{"formula": "V2SiO5", "sg": "I41/amd", "case": "uniaxial [001] strain of -1.5%", "xc": "r2SCAN meta-GGA", "net spin moment [μB/atom]": 0.50}
{"formula": "RuCo2Ga", "sg": "Fm-3m", "xc": "HISS", "net spin moment [μB/atom]": 1.43}
{"formula": "MgCdMn4Te6", "sg": "P3m1", "xc": "r2SCAN meta-GGA", "remark": "not the ground state", "net spin moment [μB/atom]": 1.67}
{"formula": "LiRuF6", "sg": "P312", "case": "under biaxial strain of -1.2% in the (0001) plane", "xc": "r²SCAN-L", "net spin moment [μB/atom]": 0.38}
{"formula": "Mg2EuAs2", "sg": "P-3m1", "xc": "r²SCAN+SOC", "net spin moment [μB/atom]": 1.40}
{"formula": "Rh3Co", "sg": "Pm-3m", "xc": "optB86b-vdW", "net spin moment [μB/atom]": 0.67}
{"formula": "Ir2AsPO8", "sg": "Imm2", "xc": "WC", "net spin moment [μB/atom]": 0.00}
{"formula": "Zr2CrMn2Fe", "sg": "C2/m", "xc": "r²SCAN+rVV10", "remark": "doubtful", "net spin moment [μB/atom]": 0.66}
{"formula": "NiRhCo8", "sg": "P4/m", "xc": "BEEF-vdW", "net spin moment [μB/atom]": 1.51}
{"formula": "K2NaCuF6", "sg": "Fm-3m", "xc": "WC", "net spin moment [μB/atom]": 0.20}
{"formula": "Eu2O2Se", "sg": "P-3m1", "xc": "DFT (PBEsol)", "net spin moment [μB/atom]": 2.40}
{"formula": "Co9Ni2Ir", "sg": "P-62m", "xc": "HSE06 hybrid DFT", "remark": "doubtful: the run may have ended in a false, metastable or unconverged electronic or spin state", "net spin moment [μB/atom]": 1.61}
{"formula": "Nb2MoCo", "sg": "P4/mmm", "case": "+3.6% [001] uniaxial strain, lateral dimensions fixed", "xc": "DFT (PBEsol)", "net spin moment [μB/atom]": 0.27}
{"formula": "VRuAgAu", "sg": "Pmmm", "xc": "WC", "remark": "doubtful", "net spin moment [μB/atom]": 0.28}
{"formula": "Hf2Zr3VN6", "sg": "P-62m", "xc": "HSEsol", "net spin moment [μB/atom]": 0.07}
{"formula": "Cs2CoRhS4", "sg": "Imm2", "xc": "optB86b-vdW", "net spin moment [μB/atom]": 0.15}